First-principles data

r²SCAN+rVV10 run on H-terminated Si(001)-(2×1), band of the twist of BH2 bonded to two Si (one mode per cell) at the reacting site after the step BH3(g) + H* → BH2* + H2(g) (at a surface Si atom), A_cell = 2.4 nm² (remark: not checked against measurements; this method's intensities are noisy on Si and Ge, and weak ones by twofold or more; the product may have lower forms) finished: infrared intensity I⊥ (per cell, field perpendicular to the surface plane) = 0.0 km/mol
GGA-PBEsol run on Q³ α-cristobalite SiO2(101) surface (4.9 SiOH nm⁻²), band of the O-H stretch of OH bonded to Ru and Si (one mode per cell) at the reacting site after the step O-H* + RuCp2 → O-Ru(C5H5)* + CpH, A_cell = 1.6 nm² (remark: not checked against measurements; the product may have lower forms) finished: infrared intensity I⊥ (per cell, field perpendicular to the surface plane) = 7.6 km/mol